DFT results

rev-vdW-DF2 run on the reaction RhCp(CO)2* + O* → RhCp(CO)* + CO2* on Rh(211) precovered with 7.9 O per nm², 1.78 nm² cell (remark: the layer rearranges into a higher form than its reference, and a lower one may exist; the barrier may be too low, as DFT didn't follow the whole path) finished: length of the breaking Rh-C bond in the transition state = 2.10 Å, C-O bond length in the transition state (forming bond) = 1.64 Å, rigid-slab imaginary frequency at the first-order saddle point, given as a positive number = 405 cm⁻¹, net Bader charge of the adsorbate at the transition state = -0.62 e, change in forward activation energy on including zero-point energy = -0.01 eV